Crystal	Method	Aluminum–chlorine bond length in the adsorbate [Å]
Al(C2H5)2Cl adsorbed on Al/Cu-terminated η2-CuAl(001) (axes b < c < a)	rev-vdW-DF2	2.38